{"formula": "NbFe2Te3", "sg": "#11", "case": "two-dimensional crystal, 2 ML", "xc": "hybrid DFT (HSE06)", "computed band gap [eV]": 0.00}
{"formula": "In2NP", "sg": "#156", "case": "S dopant on a N site (S_N) (site 1 of 3), 1 out of 9", "xc": "TM", "remark": "doubtful: it includes the strain energy of another functional's geometry", "substitution energy [eV]": -1.90}
{"formula": "Zr5Sn3Si", "sg": "P63/mcm", "case": "neutral Si-on-Sn antisite, 36-atom cell", "xc": "DFT (r2SCAN)", "density of states within about 0.4 eV of the Fermi level [states/eV per atom]": 0.548}
{"formula": "Mn4Co3Ni", "sg": "P4/mmm", "case": "(110) surface, 6.0 Å film", "xc": "DFT (PBEsol)", "density of states within about 0.2 eV of the Fermi level [states/eV per atom]": 1.143, "spin polarisation near the Fermi level [%]": 25.44, "largest spin moment on one atom [μB]": 3.456}
{"formula": "monoclinic gallium sesquisulfide", "case": "Li dopant on a Ga site (Li_Ga) (site 1 of 2), 1 out of 24", "xc": "r²SCAN+rVV10", "remark": "doubtful: the moment doesn't fit the electron count, so bands are partly filled on this k-mesh", "net spin moment of the cell [μB]": 1.021, "largest spin moment on one atom [μB]": 0.440}
{"formula": "orthorhombic silicon diselenide", "case": "Mg dopant on a Si site (Mg_Si), 1 out of 12", "xc": "r²SCAN+D3(BJ)", "substitution energy [eV]": 0.89}
{"formula": "CaMgGa2", "sg": "Fm-3m", "case": "(110) surface, 7.3 Å film", "xc": "hybrid DFT (HSE06)", "work function [eV]": 3.67}
{"formula": "In6AsSb5", "sg": "#5", "xc": "DFT (r2SCAN)", "lattice constant a [Å]": 6.472, "lattice constant b [Å]": 19.48, "lattice constant c [Å]": 6.491}
{"formula": "TaSnS4", "sg": "#11", "xc": "r²SCAN+D3(BJ)", "formation energy [eV/atom]": -0.91}
{"formula": "Fr3CuAg2Sb2", "sg": "#12", "xc": "hybrid DFT (HSE06)", "volume [Å³/atom]": 39.4}
{"formula": "SrCaPd4In2", "sg": "#187", "case": "neutral Pd vacancy defect (Vac_Pd) (11-fold site), periodic cell with 32 atoms", "xc": "r²SCAN+SOC", "density of states within about 0.4 eV of the Fermi level [states/eV per atom]": 0.449}
{"formula": "CaNiCN", "case": "(100) slab, slab thickness of about 9 Å, surface indexed in the ordered cell", "xc": "hybrid DFT (HSE06)", "work function [eV]": 2.70}